First-principles data

4H-silicon carbide, C-site Pd (Pd_C), Wyckoff 2b site, 4-fold coordinated by Si, mean neighbour distance 1.88 Å by r²SCAN → shortest Pd–Si bond length, q = +1 2.25 angstrom, Δr(Pd) from the lattice site, q = +1 0.41 angstrom, shortest Pd–Si bond length, q = 0 2.25 angstrom, Δr(Pd) from the lattice site, q = 0 0.47 angstrom